Calculated properties

Compound & System & Functional & Remark & Result \\
\hline
surface reaction SiI2CH2CHCH2(a) → CH2CHCH2(a) + SiI2(a) over Ni-terminated Ni2Si(100) (δ phase, axes b < a < c) & - & RPBE//rev-vdW-DF2 & not checked against measurements; a bond is so stretched that an adsorbate may be little more than its pieces & reaction energy with each species adsorbed separately 0.27 eV \\
Si0.5Ge0.5(100)-2×1 capped with one F per dimer atom & etch step (*Si)2GeF2 + F2(g) → (*Si)GeF3 + *SiF (F2 breaking the Ge-Si back bond; once the site has reacted with 1 F2), initial bond lengths at one Ge site: Ge–F 1.72 and 1.77 Å, Ge–Si 2.39 and 2.40 Å, cell area 1.22 nm² & HSE06-D3(BJ)//r2SCAN+rVV10 & not checked against measurements; one random arrangement of the alloy & reaction energy with the separated reactants as the zero of energy -6.28 eV; E_rxn at the lowest-energy site found, separated reactants → product -6.60 eV \\
clean W(110) & reaction CH3O3S* + H2O → MeSO3H + OH* at a full inhibitor layer of methanesulfonic acid (bound by MeSO3H → CH3SO3* + ½ H2; 6.1 per nm²), in-plane cell area 1.48 nm² & rev-vdW-DF2//r2SCAN+rVV10 & r2SCAN+rVV10 missed its lab check on layers' densities and losses & ΔEr for forming the adsorbed products from the non-interacting reactants 0.46 eV; overall reaction energy, separated reactants to separated products 0.45 eV; ΔE_des (gaseous product) -0.01 eV \\
bare Ru(0001) & reaction CoCp(CO)2 → C7H4CoO2* + H* (by C-H scission; CoCp(CO)2 = dicarbonyl(cyclopentadienyl)cobalt) at a full inhibitor layer of bis(dimethylamino)dimethylsilane (bound by SiMe2(NMe2)2 → SiC6H17N2* + ½ H2; 1.9 per nm²), 1.57 nm² cell & optB88-vdW//r2SCAN+rVV10 & not checked against measurements; no path to this product was searched; the inhibitors move aside, over an unknown barrier & ΔEr for forming the adsorbed products from the non-interacting reactants -2.07 eV \\